With PET-OMAD-S (machine-learned potential), we obtain for rhombohedral Al5N2PAs2 (R3m, no. 160) a bulk modulus B of 93 GPa. With GGA-PBEsol, we obtain for cubic ordered Hf0.75Ti0.25N (Pm-3m, no. 221) a ν_VRH of 0.244, a speed of sound (longitudinal, polycrystalline) of 6.609 km s⁻¹, a transverse wave speed cT in a polycrystalline solid of 3.845 km s⁻¹ and a Debye temperature (elastic) of 572.6 K.